Calculated properties

ordered CdSe0.5Te0.5 in P3m1, biaxial ε_∥ = +0.75%, (0001) plane / SevenNet-l3i5 (machine-learned potential) / min. optical phonon freq. at Γ (imag. as negative): 30.55 cm-1
ordered In0.5Ga0.5P0.5As0.5 in Pmm2, biaxial ε_∥ = -1%, (100) plane / GGA-PBE / calculated minimum direct band gap: 0.229 eV